DFT results

- W₄SSe₇ (Pm): GW (G0W0 from PBE) (remark: doubtful: the k-points may have missed a band edge, or a crossing of bands) theoretical band gap Eg 1.2 eV